We ran r²SCAN on AlGa2Sc3 (space group No. 123) and found that its PDOS(E_F) of scandium 3d orbitals per eV per atom of Sc is 0.58, its PDOS(E_F) of gallium 4s orbitals per eV per atom of Ga is 0.045, its PDOS(E_F) of gallium 4p orbitals per eV per atom of Ga is 0.13 and its PDOS(E_F) of aluminum 3p orbitals per eV per atom of Al is 0.11.
When MoPd3Pt3 (space group No. 176) is calculated with r²SCAN, the PDOS(E_F) of molybdenum 4d orbitals per eV per atom of Mo is 1.00, the PDOS(E_F) of palladium 4d orbitals per eV per atom of Pd is 0.57 and the PDOS(E_F) of platinum 5d orbitals per eV per atom of Pt is 0.42.
We ran r²SCAN on Eu5O15Ta4 (space group No. 164) and found that its PDOS(E_F) of europium 5d orbitals per eV per atom of Eu is 0.006, its PDOS(E_F) of europium 4f orbitals per eV per atom of Eu is 1.06, its PDOS(E_F) of tantalum 5d orbitals per eV per atom of Ta is 0.013 and its PDOS(E_F) of oxygen 2p orbitals per eV per atom of O is 0.004.
We ran r²SCAN on Ti3Pt2Ga2 (space group C2/m) and found that its PDOS(E_F) of titanium 3d orbitals per eV per atom of Ti is 0.62, its PDOS(E_F) of platinum 5d orbitals per eV per atom of Pt is 0.19, its PDOS(E_F) of gallium 4s orbitals per eV per atom of Ga is 0.007 and its PDOS(E_F) of gallium 4p orbitals per eV per atom of Ga is 0.16.
When Ga3Sr2Zn (space group No. 8) is calculated with r²SCAN, the PDOS(E_F) of strontium 4d orbitals per eV per atom of Sr is 0.32, the PDOS(E_F) of zinc 3d orbitals per eV per atom of Zn is 0.009, the PDOS(E_F) of gallium 4s orbitals per eV per atom of Ga is 0.023 and the PDOS(E_F) of gallium 4p orbitals per eV per atom of Ga is 0.32.
When B2 AuEr is calculated with r²SCAN, the PDOS(E_F) of erbium 5d orbitals per eV per atom of Er is 0.56 and the PDOS(E_F) of gold 5d orbitals per eV per atom of Au is 0.073.
We ran r²SCAN on LaNi2 (space group I41/amd) and found that its PDOS(E_F) of lanthanum 5d orbitals per eV per atom of La is 0.54, its PDOS(E_F) of lanthanum 4f orbitals per eV per atom of La is 0.044 and its PDOS(E_F) of nickel 3d orbitals per eV per atom of Ni is 0.76.
We ran r²SCAN on Sc4Ir5In (space group P4/mmm) and found that its PDOS(E_F) of scandium 3d orbitals per eV per atom of Sc is 0.052, its PDOS(E_F) of iridium 5d orbitals per eV per atom of Ir is 0.21, its PDOS(E_F) of indium 5s orbitals per eV per atom of In is 0.004 and its PDOS(E_F) of indium 5p orbitals per eV per atom of In is 0.060.
We ran r2SCAN+rVV10 on Ca2NiZn (space group No. 160) and found that its PDOS(E_F) of calcium 3d orbitals per eV per atom of Ca is 0.44, its PDOS(E_F) of nickel 3d orbitals per eV per atom of Ni is 0.39 and its PDOS(E_F) of zinc 3d orbitals per eV per atom of Zn is 0.010.
When IrPd2Zn5 (space group No. 139) is calculated with r²SCAN, the PDOS(E_F) of iridium 5d orbitals per eV per atom of Ir is 0.38, the PDOS(E_F) of palladium 4d orbitals per eV per atom of Pd is 0.14 and the PDOS(E_F) of zinc 3d orbitals per eV per atom of Zn is 0.008.
When BaNbS4 (space group No. 15) is calculated with r2SCAN+rVV10, the PDOS(E_F) of barium 5d orbitals per eV per atom of Ba is 0.037, the PDOS(E_F) of niobium 4d orbitals per eV per atom of Nb is 0.91 and the PDOS(E_F) of sulfur 3p orbitals per eV per atom of S is 0.10.
We ran r²SCAN on TiNiSi-type PdSnYb and found that its PDOS(E_F) of ytterbium 5d orbitals per eV per atom of Yb is 0.41, its PDOS(E_F) of ytterbium 4f orbitals per eV per atom of Yb is 1.38, its PDOS(E_F) of palladium 4d orbitals per eV per atom of Pd is 0.21, its PDOS(E_F) of tin 5s orbitals per eV per atom of Sn is 0.035 and its PDOS(E_F) of tin 5p orbitals per eV per atom of Sn is 0.58.